hexagonal lithium peroxide (No. 194), Ni_Li center (site 2 of 2), on 1 of 16 sublattice sites by PBEsol+DMFT -> largest lasting moment of a d shell in the paramagnet 1.145 μB, largest instantaneous moment of a d shell 1.437 μB
Al2CuMo5 (No. 115), neutral Al_Mo center (next to 4 Al, 2 Cu and 8 Mo), 32 atoms/cell by PBEsol+DMFT -> largest lasting moment of a d shell in the paramagnet 0.143 μB, largest instantaneous moment of a d shell 1.808 μB
Ir8Rh2Co (C2/m), (001) surface, 11.6 Å film by PBEsol+DMFT -> largest lasting moment of a d shell in the paramagnet 0.580 μB, largest instantaneous moment of a d shell 1.605 μB, mass enhancement of the quasiparticles 1.187
Ni2PtSSe2Te3 (No. 1) by PBEsol+DMFT -> largest lasting moment of a d shell in the paramagnet 0.086 μB, largest instantaneous moment of a d shell 1.048 μB, mass enhancement of the quasiparticles 1.129
Co3Mo (No. 59) by PBEsol+DMFT -> largest lasting moment of a d shell in the paramagnet 0.393 μB, largest instantaneous moment of a d shell 1.771 μB, mass enhancement of the quasiparticles 1.606
Ti2NbMn3 (P4/mmm), neutral Mn vacancy (next to 8 Ti), 24-atom cell by PBEsol+DMFT -> largest lasting moment of a d shell in the paramagnet 1.563 μB, largest instantaneous moment of a d shell 2.473 μB
CuLaO3 (No. 167), Y_La center, on 1 of 8 sublattice sites by PBEsol+DMFT -> largest lasting moment of a d shell in the paramagnet 0.111 μB, largest instantaneous moment of a d shell 0.941 μB
CoI3 (No. 148), 2D sheet, layer number N = 1 by PBEsol+DMFT -> largest lasting moment of a d shell in the paramagnet 0.000 μB, largest instantaneous moment of a d shell 1.285 μB